Relaxed structures from a DFT study of the gas-phase abstraction Ru(EtCp)(dmpd) + F → Ru(CH3C(CH2)CHC(CH2)CH2)(EtCp) + HF; dmpd: 2,4-dimethylpentadienyl

They can include metastable forms and fragments. Learned potentials proposed many of the starting structures.

The reactants' complex (14 C, 1 F, 20 H and 1 Ru atoms, doublet), relaxed in ωB97X-D3(BJ):
36
pbc="F F F"
Ru -0.24 0.04 -0.148
C 0.161 -1.138 1.597
H -0.568 -1.871 1.956
H 1.149 -1.533 1.359
C -0.04 0.213 1.983
C -1.216 0.587 2.855
H -0.869 0.655 3.9
H -2.012 -0.171 2.815
H -1.635 1.566 2.581
C 0.723 1.252 1.358
H 0.278 2.247 1.482
C 2.194 1.337 1.133
C 2.693 2.486 0.648
H 3.768 2.614 0.487
H 2.042 3.328 0.39
C 3.098 0.185 1.489
H 2.981 -0.626 0.756
H 4.148 0.511 1.484
H 2.86 -0.211 2.489
C -0.679 -2.767 -2.623
H -0.031 -2.831 -1.736
H -1.666 -3.187 -2.372
H -0.243 -3.397 -3.413
C -0.783 -1.318 -3.092
H 0.213 -0.953 -3.384
H -1.425 -1.25 -3.989
C -1.33 -0.377 -2.052
C -2.158 -0.712 -0.936
H -2.554 -1.699 -0.703
C -2.376 0.482 -0.173
H -2.996 0.568 0.718
C -1.704 1.557 -0.838
H -1.681 2.597 -0.513
C -1.066 1.03 -1.993
H -0.439 1.583 -2.693
F 1.406 -0.798 -0.823
